Simulation summary

We ran LDA on Cu$_{4}$Ge$_{2}$Se$_{3}$S$_{3}$ (Pmm2) (50% unlike-species pairs, Pmm2 ordering) (remark: doubtful: it includes the strain energy of another functional's geometry) and found that its E$_{form}$ is -0.26 eV/atom.
We ran PET-OMat-S (machine-learned potential) on MnFe3 (P-6m2) and found that its E$_{form}$ is 0.04 eV/atom.
We ran r²SCAN-L on Mg3Cd5S8 (R3m) (remark: doubtful: it includes the strain energy of another functional's geometry) and found that its E$_{form}$ is -1.08 eV/atom.
When TiWO5 (C2/c) is calculated with r²SCAN (remark: doubtful: it includes the strain energy of another functional's geometry), the E$_{form}$ is -2.66 eV/atom.
When post-aragonite SrCO$_{3}$ (Pmmn) is calculated with r²SCAN, the E$_{form}$ is -2.40 eV/atom. Measurements on SrCO3 (strontianite, Pnma) find a formation enthalpy of -294.6 kcal/mol (298 K).
We ran r²SCAN on Ta$_{2}$ScYO$_{8}$ (I-4) and found that its E$_{form}$ is -3.50 eV/atom.
We ran LDA on ReTi$_{2}$Se$_{2}$Te$_{4}$ (P3m1) (remark: doubtful: it includes the strain energy of another functional's geometry) and found that its E$_{form}$ is -0.44 eV/atom.
We ran PET-OMat-S (machine-learned potential) on IrNi2Ge4 (R-3m) and found that its E$_{form}$ is -0.23 eV/atom.